Computed values

At the r2SCAN molecular dynamics level, the recoil ejection of H from the surface of pristine Si(100) in the p(2×2) buckled-dimer reconstruction after an uptake of 6.8 HBr nm⁻² (4.032 eV primary knock-on atom H, 1.61 Å deeper than the outermost atom, 1 H–Si bond to the slab, directed along the normal toward vacuum, 1.18 nm² cell, 0 K, one simulation) shows a kinetic energy of the H along the normal (at 31.17 fs) of 0.22 eV.